crystal & space group & system & method & remark & result \\
\hline
p(2×2)-reconstructed clean Si(100) with buckled dimers & - & one impact of a neutral 50 eV Ar atom, incident at 55° from the normal, on a line that passes 1.52 Å from Si 0.7 Å below the top and 1.34 Å from Si 1.4 Å below the top, slab at 0 K, depths below the host's highest atom, negative above it & r2SCAN molecular dynamics & one trajectory, not a mean & depth of the projectile at t = 0.8 fs -3.77 Å; depth of the projectile at t = 5 fs -3.40 Å; depth of the projectile at t = 9.2 fs -3.03 Å; depth of the projectile at t = 13.4 fs -2.66 Å; depth of the projectile at t = 17.6 fs -2.29 Å; depth of the projectile at t = 21.8 fs -1.92 Å \\
Ge & Fd$\bar{3}$m & ordered Sb-for-Ge substitution (1 per 16 Ge sites), neutral Ge15Sb cell of symmetry R3m, in tension along [111], other stresses relaxed & DFT-r2SCAN & - & volumetric strain at a tensile strain of 1% 0.4 %; volumetric strain at a tensile strain of 2.5% 1.3 %; volumetric strain at a tensile strain of 5% 2.9 %; volumetric strain at a tensile strain of 7.5% 4.7 %; volumetric strain at a tensile strain of 10% 6.5 %; volumetric strain at a tensile strain of 12.5% 8.5 % \\
amorphous In-Ga-Zn oxide (In:Ga:Zn = 3:2:1) & - & O atom (bonded to 2 In and 2 Zn at 1.93 to 2.29 Å) (the lower in coupling of 2 such), defect-free, quenched sample 7 & DFT-r2SCAN & such values missed their lab check; a learned potential made the glass; the sign means little, as η is near 1 & C_Q(¹⁷O) -2.45 MHz; quadrupolar asymmetry 0.94 \\
Zr(NMe2)4 adsorbed on bare TiN(111), ending in Ti & - & coverage 0.68 per nm², reacted: split into ZrC8H22N4 (on Ti) and 2 × H (on Ti), 2 C-H bonds opened & r2SCAN+rVV10 & this method missed its lab check; the slab's magnetism is unchecked; the slab's magnetism is probably much exaggerated; other products may be lower & adsorption energy of the reacted state relative to the gas-phase molecule (negative if exothermic) -8.03 eV \\
a single Zn adatom on Ru(10-10) & - & - & DFT-PBEsol & the same calculation in r2SCAN+rVV10 missed its lab check on barriers; the search for paths was incomplete & E$_{a}$ for hopping along the fast-diffusion direction 0.287 eV \\
a-TiSi$_{2}$O$_{6}$ & - & one HCl molecule & transition-state theory on rev-vdW-DF2 on r2SCAN+rVV10 geometries & not checked against measurements; a learned potential made the glass; for the intact gas, which may also react with the glass; uncertain by an order of magnitude or more; a real film may be far more permeable; in some cells counted from a lower form of the glass & dilute-gas permeability at 200 °C (log10 of the value in mol/(m s Pa), median of 5 cells) -31.5; dilute-gas permeability at 400 °C (log10 of the value in mol/(m s Pa), median of 5 cells) -26.8; dilute-gas permeability at 900 °C (log10 of the value in mol/(m s Pa), median of 5 cells) -21.8 \\
protonolysis reaction SiF$_{4}$(g) + CH$_{3}$CH$_{2}$OH(g) → SiF$_{3}$OCH$_{2}$CH$_{3}$(g) + HF(g) & - & - & CCSD(T)//ωB97X-D3(BJ) & the same calculation in ωB97M-V missed its lab check on activation energies & enthalpy of the singlet transition state relative to the separated reactants at 298 K 82.1 kJ/mol \\
CdI2-type HfS$_{2}$ & - & interstitial Ni (Ni$_{i}$) & DD-RSH-CAM & this charge state isn't settled & nearest-neighbour distance d$_{NN}$ of Ni (neighbour: S), charge +2 2.51 Å \\